First-principles data

r2SCAN+D3 predicts that amorphous Si17S83 (remark: a learned potential made the glass) has a formation energy of -0.290 eV/atom.
r2SCAN predicts that amorphous Si72Mg28 oxide (remark: a learned potential made the glass) has a formation energy of -2.903 eV/atom.
r2SCAN gives amorphous Si50Al26Y24 oxynitride with 31% N (remark: a learned potential made the glass) a formation energy of -2.560 eV/atom.
r2SCAN gives amorphous SiO2–MgO (94 mol% SiO2, 6 mol% MgO) (remark: a learned potential made the glass) a formation energy of -2.905 eV/atom.